Calculated properties

1. beryllium–neon neutral-atom pair in isolation, lowest electronic state found, spin-unrestricted: scalar-relativistic MP2 (remark: unlike r2SCAN's) net number of unpaired spins (0.2 Å apart) 0.00
2. bare monoclinic HfO2(-111) substrate, ordered monolayer of the phosphonic acid C11H26NO3P (R-PO(OH)2 → RPO3H* + H*, R = 11-aminoundecyl, H* on a surface anion), 4.58 molecules per nm², 2 per cell: BEEF-vdW on rev-vdW-DF2 geometries (remark: not checked against measurements; a proton has passed between the heads, so the equation gives their average form) reaction energy per molecule (from the uncoated surface and the gas, negative if favourable) -2.61 eV
3. bare W(110), reaction SiMe2(nOct)(NMe2) → SiMe2(nOct)* + NMe2* (SiMe2(nOct)(NMe2) = (dimethylamino)dimethyl(octyl)silane), 1.48 nm² cell: RPBE//r2SCAN+rVV10 (remark: not checked against measurements) reaction energy (from the separated reactants to the adsorbed products, with the surface annealed) 0.06 eV
4. gaseous ReO3Cl⁺, doublet, cation of: chlorotrioxorhenium: ωB97X-D3(BJ) zero-point energy 0.283 eV, lowest harmonic wavenumber 174 cm-1, highest harmonic wavenumber 1124 cm-1
5. amorphous indium zinc oxide with an atomic In:Zn ratio of 1:1, O atom (bonded to 3 In and 1 Zn; 3.40 Å from the defect) at interstitial H (charge -1; as a hydroxyl; nearest metals In at 2.6 Å, In at 2.6 Å, Zn at 2.7 Å, In at 2.7 Å and In at 2.9 Å): HSE06 on r2SCAN geometries (remark: such values missed their lab check; a learned potential made the glass; it may ionize in a larger cell; metals trap two of the electrons, and in HSE06 such forms are almost never as stable as charge +1) quadrupole coupling C_Q of ¹⁷O -1.75 MHz
6. Al_Ta in the TaN(001)/a-Al2O3/TaN(001) stack with 4.8 excess O per nm², in the electrode's outer plane at interface 1, at a site bonded to 5 N + 1 O, 8.0×10¹³ per cm²: DFT (PBEsol) (remark: one site in one model; not checked against measurements) formation energy at the electrode's Fermi level (against fcc Al and bcc Ta) -0.12 eV
7. the reaction CH3C(CH2)CH2* → tmm* + H* on Ru(10-11), tmm: trimethylenemethane: harmonic transition-state theory on r2SCAN+rVV10//rev-vdW-DF2 (remark: the same calculation in rev-vdW-DF2 missed its lab check on barriers) log10 of the forward rate constant in s⁻¹ (200 °C) 8.5, log10 of the forward rate constant in s⁻¹ (300 °C) 9.2, log10 of the forward rate constant in s⁻¹ (400 °C) 9.7, log10 of the backward rate constant in s⁻¹ (300 °C, per site at unit coverages) 5.2
8. the gas-phase reaction GaMe2(OMe) → GaHMe2 + HCHO: PBE0-D3(BJ) magnitude of the transition state's imaginary frequency 174 cm-1, C-H distance in the transition state (breaking bond) 1.995 Å, Ga-O distance in the transition state (breaking bond) 2.237 Å, Ga-H distance in the transition state (forming bond) 1.632 Å
9. amorphous phase of In-Ga-Zn-O with 2:1:3 cation stoichiometry, O atom (bonded to 1 In and 3 Zn; 3.37 Å from the defect) at an O vacancy (charge 0; the missing O was bonded to 2 In and 2 Zn; nearest metals Zn at 1.6 Å, In at 1.7 Å, In at 2.4 Å, Zn at 2.4 Å and Zn at 3.7 Å): LAK on r2SCAN geometries (remark: such values missed their lab check; a learned potential made the glass) quadrupole coupling C_Q of ¹⁷O -2.47 MHz
10. MgSiO3 with an amorphous structure, reaction Si-O + H2O → Si-OH + H-O of one molecule with one Si-O bond, at one 1.62 Å bond picked as typical, with the attacked Si bonded to 4 O, and the leaving O to 2 Si at an angle of 122° to the bond, with the molecule beside it, before it reacts: r2SCAN+rVV10 (remark: a learned potential made the glass; other bonds change too) Bader charge of the attacked Si 3.22 e, Bader charge of the leaving O -1.64 e, Bader charge of the molecule's O -1.32 e, Bader charge of the transferred H 0.65 e
11. contact between two (111) faces of Al3Sc in the L12 structure with 8.1 silicon atoms per square nanometer in between, listed from the bottom up, close-packed rows parallel, the two leads twinned: DFT (PBEsol) (remark: the same calculation in r2SCAN missed its lab check; an idealized interface; the parted faces rebuild) work of separation (at the weakest cut) 2.59 J/m²
12. hexagonal gallium nitride, complex of a N interstitial and a H interstitial defect (N(i)–H(i)), charge +1, C1 symmetry, local vibrational mode: the highest of 7, mainly a stretch of N-H: RPBE at r2SCAN's lattice harmonic wavenumber 3095 cm-1